Formula & System & Method & d_min(C–Ir), adsorbate C to surface Ir [Å] & max. C-C bond length (adsorbate) [Å] \\
\hline
Cp adsorbed on Ir(111) precovered with 3.9 N per nm² & 1.03 nm² cell & rev-vdW-DF2 & 2.14 & 1.49 \\